Calculated properties

crystal & space group & case & theory & remark & result \\
\hline
scission of surface-bound CC(CF3)O into surface-bound CF3CO and a carbon adatom on Ir(111) & - & - & harmonic transition-state theory on r2SCAN+rVV10//rev-vdW-DF2 & the same calculation in rev-vdW-DF2 missed its lab check on barriers & log10(k_1/s⁻¹), forward step, T = 200 °C 6.6; log10(k_1/s⁻¹), forward step, T = 300 °C 7.8; log10(k_1/s⁻¹), forward step, T = 400 °C 8.6; log10 of the reverse rate constant in s⁻¹ at 300 °C, per site at unit coverages 5.5 \\
the reaction Ta(CH3CH(CH2)CH3)Cl4* + H* → TaCl4* + CH3CH(CH3)CH3* on Al-terminated Al3Ta(110) & - & - & RPBE//rev-vdW-DF2 & a lower minimum lies just before the saddle & reaction barrier referenced to the separately adsorbed reactants 0.35 eV \\
gas-phase reaction Hf(OiPr)4 + H2S → Hf(OiPr)3(SH) + iPrOH & - & - & transition-state theory on r2SCAN-D4//PBE0-D3(BJ) & not checked against measurements; the saddle lies below the separated products; the barrier from the reactants' complex may be much higher & base-10 logarithm of the per-molecule reaction rate in s⁻¹ at 200 °C and p(co-reactant) = 100 Pa 1.1; base-10 logarithm of the per-molecule reaction rate in s⁻¹ at 300 °C and p(co-reactant) = 100 Pa 1.1; base-10 logarithm of the per-molecule reaction rate in s⁻¹ at 400 °C and p(co-reactant) = 100 Pa 1.1 \\
amorphous Ga-Zn oxide (Ga:Zn = 1:5) & - & H atom (neighbours Zn at 1.62 Å (which has 3 O), Zn at 1.75 Å (3 O), Zn at 2.23 Å (4 O); nearest O at 2.64 and 2.73 Å) at interstitial H (charge -1; as H on metal; nearest metals Zn at 1.6 Å, Zn at 1.7 Å, Zn at 2.2 Å, Zn at 2.8 Å and Zn at 3.2 Å) & HSE06 on r2SCAN geometries & such values missed their lab check, which had only other elements; a learned potential made the glass; usually not the lowest form at this charge; includes a lasting rearrangement of the glass & ²H C_Q 0.075 MHz; electric-field-gradient (EFG) asymmetry η 0.33 \\
OH-functionalized amorphous SiO2 at 4.1 OH/nm² & - & etch step (*O)2Si(OH)2 + H2O(g) → (*O)Si(OH)3 + *OH (H2O breaking the Si-O back bond, with a neighbouring group of the surface as the proton's relay; once the site has reacted with 1 H2O), at the Si that starts bonded to O at 1.62, O at 1.63, O at 1.63 and O at 1.64 Å, whose 1.64 Å bond breaks, 1.45 nm² cell & HSE06-D3(BJ)//r2SCAN+rVV10 with a CCSD(T) cluster correction & not checked against measurements; one patch of a glass that a learned potential made; one site of one small amorphous model; the surface is metastable, as it has a lower form & pre-reaction adsorption energy (negative = favorable) -0.71 eV; E_rxn (product minus isolated reactants) -0.17 eV \\
m-HfO2(001) on a-SiO2 & - & Si atom (bonded to 4 O at 1.59 to 1.67 Å; 3.2 Å from the defect's centre; 1.2 Å into the amorphous SiO2 from the interface) at interstitial Hf (charge +4; 1.4 Å into the amorphous SiO2 from the interface) in a stack & PBEsol ΔSCF on HSE06 geometries & atoms' shifts narrowly missed their lab check; one small model of the interface; includes a wider rearrangement of the stack; atoms move off their sites; the frozen core made Si's shifts 12% too large in test molecules & Si 2p core-level shift (CLS) referenced to the same atom in the defect-free cell 1.09 eV; initial-state component of the Si 2p CLS vs. the same atom in the defect-free cell 1.13 eV; final-state contribution to the Si 2p core-level shift relative to the same atom without the defect -0.04 eV \\
organosilicate glass (SiCOH) with one methyl group to three Si (modelled as Si30C10O55H30) & - & reaction Si-CH3 + HF → Si-F + CH4 of one molecule with one Si-CH3 bond, mean over 3 typical bonds & r2SCAN on r2SCAN+rVV10 geometries & the same calculation in r2SCAN+rVV10 missed its lab check on reaction energies; the glass is a bond-switching model & overall reaction energy from the separated molecule and glass to the reacted glass and gaseous by-product (negative if exothermic) -1.62 eV \\
F⁻-mediated splitting of Ge(SiH3)(OH)2-SiH3 (SiGe model cluster) at its Ge–Si bond under aqueous conditions & - & 4 further explicit waters, etchant at 1 mol/L, associative path & LC-ωPBE-D3(BJ)/SMD//B3LYP-D4 & this method missed its lab check; ωB97M-V's barriers for Ge and SiGe are far above those from measured etch rates & overall free-energy barrier ΔG‡ (25 °C, largest climb from the reactants or any earlier minimum) 144.5 kJ mol⁻¹; decadic logarithm of the Eyring–Polanyi rate per bond in s⁻¹ at 25 °C with etchant at 1 mol dm⁻³ -12.5 \\
[Ce(OH)(H2O)7]²⁺ dissolved in water & - & dodecahedral, doublet & B3LYP-D4/C-PCM with no outer waters & - & oxygen–hydrogen bond length for the most positive hydrogen 0.970 Å; E_ZPE 461.0 kJ mol⁻¹; number of atoms directly bonded to the cerium atom 8 \\
the aqueous oxidation of the Ge-Si bond of Ge(SiH3)(OH)2-SiH3 (a cluster model of SiGe) by H2O2 with NH3 & - & 3 further explicit waters, etchant at 1 mol/L, its parts already together, multistep oxidation & ωB97M-V/SMD//B3LYP-D4 & this method missed its lab check; ωB97M-V's barriers for Ge and SiGe are far above those from measured etch rates & gas-phase electronic component of the free-energy barrier at 25 °C 32.2 kJ mol⁻¹; implicit-solvent correction to the activation free energy at 25 °C -34.3 kJ mol⁻¹; ΔZPE term of the free-energy barrier ΔG‡ at 25 °C 9.9 kJ mol⁻¹; thermal correction to ΔH‡ at 25 °C (ZPE not included) -1.2 kJ mol⁻¹; entropic component of the activation free energy (−TΔS, 25 °C) 58.6 kJ mol⁻¹ \\
diamond cubic elemental silicon & Fd-3m, No. 227 & Se_Si-Ge_Si pair, charge +2, atom: Se with 3 Si at 2.49 Å and 1 Ge at 2.62 Å, part of the defect & r2SCAN ΔSCF & such values missed their lab check, which had only other elements; one k-point can split like atoms by about 0.3 eV & Se 3d BE shift due to initial-state effects, relative to the Se-on-Si defect at q = 0 1.13 eV \\
AlF2* → AlF* + F* on Al/Co-terminated CoAl(110) & - & - & harmonic transition-state theory on rev-vdW-DF2 & this method missed its lab check on barriers & log10(k_1/s⁻¹), forward step, T = 200 °C 5.9; log10(k_1/s⁻¹), forward step, T = 300 °C 7.1; log10(k_1/s⁻¹), forward step, T = 400 °C 8.0; log10 of the reverse rate constant in s⁻¹ at 300 °C, per site at unit coverages 11.7 \\
SiH3(NiPr2) adsorbed on OH-terminated amorphous Al2O3 (7.2 OH nm⁻²) & - & coverage 0.90 per nm², intact & ωB97M-V//r2SCAN+rVV10 & not checked against measurements; one small patch, and a learned potential made the glass; the surface is metastable, as it has a lower form & energy of adsorption, negative when adsorption is favorable -1.01 eV \\
Al3Ru2 & I4/mmm, No. 139 & off-center O on the Al site, the 4e Al site & r2SCAN meta-GGA & - & relaxation volume V_rel calculated with a supercell of 245 lattice sites -1.6 Å^3; minimum interatomic distance between the defect atom and Al 1.85 Å; O defect-atom offset from the site center, Δr 1.46 Å; Bader charge of the O defect atom -1.62 e \\
GeSi3 & P-4m2, No. 115 & point defect Au_Si, an ordered alloy, on the 2g site with 2 Si + 2 Ge neighbours at a mean 2.38 Å & r2SCAN with HSE06 band edges & spin-orbit coupling matters here, and is left out; less sure for a partly filled d or f shell; this method missed its lab check & transition level ε(+/0) measured from the VBM 0.28 eV; transition level ε(+/0) measured down from the CBM 0.64 eV; transition level ε(0/-) measured from the VBM 0.65 eV; transition level ε(0/-) measured down from the CBM 0.27 eV \\
a-AlN & - & one Ar atom, at one cell's bottleneck, in a ring of 5 Al and 5 N atoms, centred 1.68 Å from the nearest atom of the undisturbed glass, closest contact Ar to N 2.36 Å, at the transition state & r2SCAN+rVV10 & a learned potential made the glass; bonds of the glass change; a lower path may be missing & highest harmonic frequency of the guest (host atoms fixed) 370 cm^-1; guest harm. vib. freq. (2nd highest, glass fixed) 280 cm^-1 \\
amorphous WO3 with 4.1 OH per nm² (a model of tungsten's native oxide) & - & reaction OH* + AcOH → OAc* + H2O (AcOH = acetic acid), 1.46 nm² cell, gas at 10 Pa & transition-state theory on HSE06-D3(BJ)//r2SCAN+rVV10 & r2SCAN+rVV10 missed its lab check on sticking probabilities; from a constrained structure, not a true saddle; one patch of a glass that a learned potential made; with estimated vibrations & k_B T² d ln k/dT for the reaction from the adsorbed state at 250 °C 1.09 eV; base-10 logarithm of the unimolecular rate constant from the adsorbed state in s⁻¹ at 250 °C 3.5; log10 of the reaction probability at 250 °C -5.6 \\
bare rutile TiO2(110) & - & reaction Ti(OCH3)4* + 4 H* (on O) → Ti vacancy holding 4 H + Ti(OCH3)4(g) at a top Ti atom (originally bonded to 5 O), 1.15 nm² cell & ωB97M-V//r2SCAN+rVV10 & not checked against measurements; a state may be metastable; sensitive to the slab's thickness & energy required for desorption of the etch product 3.34 eV \\
Cu(111)/Si-terminated 3C-SiC(111) coincidence interface containing Pd & - & one solute atom per 0.72 nm², matched at 13:9 surface cells, rotated by 13.9°, SiC strained by -1.4% and -1.4% & r2SCAN meta-GGA & not checked against measurements; an idealized interface, with no sites tried inside the SiC; the conductor would break within itself first; includes a transfer of charge that parted faces wouldn't have & E_seg,FS (solute, bulk Cu substitutional site to SiC fracture surface, negative if bound) -0.46 eV \\
a 4-atom Nb cluster on Ru(0001) & - & unreacted with the surface & DFT (PBEsol) & the same calculation in r2SCAN+rVV10 missed its lab check & energy of the heaped or upright form less the flat-lying form 1.66 eV \\
a-Ta2O5 with an OH site density of 4.7 sites/nm² & - & reaction C4H10O3P* + H2 → BuPO3H2 + H* at a full inhibitor layer of butylphosphonic acid (bound by BuPO3H2 + OH* → PC4H10O3* + H2O; 4.7 per nm²), 1.27 nm² cell, gas at 10 Pa & transition-state theory on optB88-vdW//r2SCAN+rVV10 & r2SCAN+rVV10 missed its lab check on layers' densities and losses; one patch of a glass that a learned potential made; the loss may only thin the layer; the reference surface relaxed to a lower form; the slab has a lower form & log10 of the net rate per site in s⁻¹ at 150 °C, for this reaction in the absence of competing ones -23.0; log10 of the net rate per site in s⁻¹ at 250 °C, for this reaction in the absence of competing ones -16.5; log10 of the net rate per site in s⁻¹ at 350 °C, for this reaction in the absence of competing ones -12.1; log10 of the net rate per site in s⁻¹ at 450 °C, for this reaction in the absence of competing ones -8.9 \\
an O vacancy near the interface of amorphous HfO2 on amorphous InGaZnO4 & - & 1.9 Å into the amorphous HfO2 from interface 1, total charge +2, reaction: H in the O vacancy + H on a nearby anion → the vacancy + H2 & HSE06 hybrid DFT & one path at one site in one model; not checked against measurements & reverse energy barrier 0.44 eV \\
bare tungsten(110) & - & reaction Ru(C6H6)(chd) → C12H13Ru* + H* (by C-H scission; Ru(C6H6)(chd) = (benzene)(1,3-cyclohexadiene)ruthenium), 1.13 nm² cell & RPBE//r2SCAN+rVV10 & r2SCAN+rVV10 missed its lab check on barriers & transition-state energy relative to the separated reactants -0.61 eV \\
polar orthorhombic (Pca21) ZrO2 with Ti on 6.25% of the cation sites & - & (001) film at 0% biaxial strain, one quasi-random Zr30Ti2O64 cell & r2SCAN meta-GGA & not checked against measurements & direction-averaged clamped-strain static permittivity 28.4; κ along the surface normal of the film (static, fixed strain) 31.6; average ion-clamped dielectric constant ε_∞ 5.13; ε_11^S (static, a = long axis) 23.1; low-frequency dielectric constant along [010], clamped cell 30.6; clamped static relative permittivity along the polar axis c 31.6 \\
bilayer of α-In2Se3-type Ga2Se3 (fourfold side down) on α-In2Se3-type Ga2Se3 (fourfold side up) in AcBbA AcCbA stacking & - & sites lettered from the bottom, anions in capitals & r2SCAN+rVV10 & not checked against measurements & energy relative to AcBbA BaAcB stacking 71.87 meV per unit cell; vdW gap d_vdW (atomic plane to atomic plane) 3.980 Å \\
cubic tantalum(IV) carbide & - & point defect Y_Ta & r2SCAN meta-GGA & not checked against measurements & one third of the trace of the isotropic elastic dipole tensor, Tr(P)/3 (positive if the defect expands the lattice) 14.3 eV \\
HfO2/SiO2/(001) Si heterostructure & - & Si atom (bonded to 1 O at 1.64 Å and 3 Si at 2.33 to 2.44 Å; 0.6 Å into the Si from the Si/SiO2 interface at the channel's lower face) in a stack & HSE06 ΔSCF & atoms' shifts narrowly missed their lab check; one small model of the interface; the frozen core made Si's shifts 12% too large in test molecules & Si 2p binding energy shift relative to the average inside the Si layer 0.97 eV \\
Mg-doped t-Hf0.5Zr0.5O2 (P42/nmc) with 3.12% cation substitution, 1.56% charge-compensating and 3.12% uncompensated O vacancies per O site & - & stress-free, one quasi-random Zr16Hf15MgO61 cell & r2SCAN meta-GGA & not checked against measurements; the tetragonal cell is distorted, and is tetragonal only on average & shortest pseudocubic lattice parameter 5.080 Å; intermediate-length cell edge in the pseudocubic setting 5.091 Å; length of the longest pseudocubic cell edge 5.173 Å \\
gas-phase reaction Mo(MeCp)(CO)2(NO) + Si(NH2)4 → Mo(NH2)(CO)2(NO) + Si(NH2)3(cyclo[C(CH3)CHCHCHCH]) & - & second reactant: a molecular model of an amino group; surface modeled: silicon nitride & PW6B95-D3(BJ)//ωB97X-D3(BJ) & not checked against measurements & H(products) − H(reactants) at 298 K 274.6 kJ mol⁻¹ \\
fcc Cu(111) under a thin melt-quenched Cu2O layer & - & layer of 41 atoms per nm², mean of 2 samples, 89 Å² surface cell & r2SCAN + Boltzmann transport & this method missed its lab check; a learned potential made the layer & drift-momentum loss fraction 1 − p on electron scattering (specular = 0) 0.637; one surface's contribution to (ρ − ρ_0)d in a thick film 7.43 μΩ cm nm \\
Si_2O≡Si dangling bond near the Si(001)/Al2O3 interface & - & 0.6 Å into the Si from interface 1, the upper (001) face of Si against Al2O3, total charge 0, reaction: Si• + NH3 → Si-NH2 + H & LC-ωPBE & one path at one site in one model; the bonds that change differ from those named; the released atom ends up bonded, not free; not checked against measurements & apparent activation energy relative to the separated neutral dangling bond and gas-phase NH3 0.90 eV; ΔE_FS vs. DB⁰ + NH3(g) 0.42 eV \\
gaseous FeF(CO)4 & - & name: tetracarbonylfluoroiron & binary-encounter-Bethe (BEB) theory on Hartree-Fock orbitals with an ωB97M-V threshold & not checked against measurements; its ionization threshold is unsure; Hartree-Fock's electronic state may differ from DFT's & k_iz (Maxwellian, T_e = 2 eV) 1.7e-16 m³/s; k_iz (Maxwellian, T_e = 3 eV) 1.2e-15 m³/s; k_iz (Maxwellian, T_e = 5 eV) 8.6e-15 m³/s; k_iz (Maxwellian, T_e = 10 eV) 5.8e-14 m³/s \\